First-principles data

At the RPBE//r2SCAN+rVV10 level, a neutral Al atom on Si's site in clean silicon(001)-2×1 with its top two layers of germanium (in-plane supercell area 2.36 nm²) (remark: r2SCAN+rVV10 missed its lab check; includes a rearrangement of the surface) shows a ΔE_seg (L9 → L3, sub-dimer-row site), <0 favourable of -0.42 eV.
At the HSE06-D3(BJ)//r2SCAN+rVV10 level, a neutral Te atom on Si's site in H/Si(001)-(2×1) (in-plane supercell area 2.36 nm²) (remark: r2SCAN+rVV10 missed its lab check; includes a rearrangement of the surface) shows a ΔE_seg (L9 → L3, sub-dimer-row site), <0 favourable of -0.41 eV.
At the HSE06-D3(BJ)//r2SCAN+rVV10 level, a neutral Ga atom on Si's site in clean Si(001)-(2×1) with a top layer of Sb (in-plane supercell area 2.36 nm²) (remark: r2SCAN+rVV10 missed its lab check; includes a rearrangement of the surface; its electronic state is in doubt) shows a ΔE_seg (L9 → L3, sub-dimer-row site), <0 favourable of 0.02 eV.
At the r2SCAN+rVV10 level, a neutral Sb atom on Si's site in clean Si(001)-(2×1) with a top layer of Sb (in-plane supercell area 2.36 nm²) (remark: this method missed its lab check; includes a rearrangement of the surface) shows a ΔE_seg (L9 → L3, sub-dimer-row site), <0 favourable of 0.14 eV.
According to r2SCAN+rVV10, a neutral S atom on Si's site in Cl/Si(001)-(2×1) (in-plane supercell area 2.36 nm²) (remark: this method missed its lab check; includes a rearrangement of the surface) has a ΔE_seg (L9 → L3, sub-dimer-row site), <0 favourable of -0.32 eV.